Simulation summary

Compound  Space group  Case  Functional  Remark  net spin moment [Bohr magnetons per atom]
RuLaBa2O6  P-1, no. 2  biaxially strained by +1% in the (100) plane, cell otherwise fixed  r2SCAN+rVV10  not the ground state  0.30
Y2NiGeO6  R-3, no. 148  -  RS-DDH  -  0.20
BiEr2Te  R-3m, no. 166  -  DFT-HSE06  -  1.51
Y3CoZn2  P4/mmm  -  DFT (LDA)  -  0.00
SnIrBaO6  P312, no. 149  -  DFT-r2SCAN  not the ground state  0.33
Co2TiSc  I4/mmm, no. 139  -  DFT-PBEsol  -  0.23
PbFeF6  R-3, no. 148  -  DFT-HSE06  -  0.50
Al2Co3Fe  P4/mmm, no. 123  -  DFT-r2SCAN  -  0.87
Sc2CoRu2Ir  C2/m  -  DFT-r2SCAN  -  0.26
Pt4CrV  Pmmm, no. 47  +1.5% [010] uniaxial strain  DFT-PBEsol  -  0.12
AlCo2FeC  P4/mmm, no. 123  -  DFT (LDA)  -  0.14
FeCa2O3  Immm, no. 71  -  optB86b-vdW  -  0.38